Computed values

At the DD-PBE0 on HSE06 geometries level, a H interstitial neighboring a F interstitial (H_i–F_i) in monoclinic zirconium oxide (charge -1, spin 1/2, about C1 symmetry, nucleus: Zr with 7 O at 2.05 to 2.28 Å, 5.74 Å from the atom with the most spin) (remark: not checked against measurements; this charge is never the stable one) shows a quadrupole coupling eQVzz/h of ⁹¹Zr of -22.9 MHz. At the PBEsol on HSE06 geometries level, a C-on-O substitution (C_O) in hafnium zirconate (HfZrO4) (No. 7) (polar orthorhombic phase, Hf and Zr in alternate (001) planes, charge +1, spin 1/2, on the O site with 2 Hf and 2 Zr at a mean 2.19 Å, about C1 symmetry, nucleus: Zr with 7 O at 2.04 to 2.27 Å, 4.52 Å from the atom with the most spin) (remark: this charge is never the stable one) shows a quadrupole coupling eQVzz/h of ⁹¹Zr of -19.0 MHz and a net spin on the atom (in its Voronoi cell) of 0.007 electrons.